First-principles data

alpha-quartz silicon(IV) oxide, phosphorus replacing silicon complexed with zirconium replacing silicon, in its lowest form at each charge by HSE (remark: not checked against measurements) => lowest principal value of the defect elastic dipole, q = +1, Fermi energy at the valence-band maximum (expansion positive) -4.1 eV, intermediate principal component of the defect elastic dipole in charge state +1, Fermi energy at the valence-band maximum, positive for a defect that expands the host 2.9 eV, largest principal value of the elastic dipole tensor in charge state +1 with the Fermi level at the VBM (positive for lattice expansion) 9.1 eV